Calculated properties

ordered GaSb0.75As0.25 (space group P-43m, no. 215)
functional: r²SCAN
remark: doubtful: it includes the strain energy of another functional's geometry
ΔH_mix relative to GaAs (F-43m) and GaSb (F-43m): 23.93 meV atom⁻¹